Calculated properties

Q: What does LDA give for ZrSi2C2Sn (P3m1, trigonal) (remark: doubtful: it includes the strain energy of another functional's geometry)?
A: The formation energy is 0.1 eV per atom.

Q: What does PET-OMat-S (machine-learned potential) give for Heusler Ni2MgSn?
A: The formation energy is -0.3 eV per atom.

Task: estimate the vdW-DF-cx result for ordered W0.25Mo0.75S2 (Cm, monoclinic) ([010] axis strained uniaxially by -1%).
Answer: volume 17 Å³ per atom

Task: estimate the PET-OMat-S (machine-learned potential) result for Zr2CN (P4/mmm).
Answer: elastic constant C44 145.7 GPa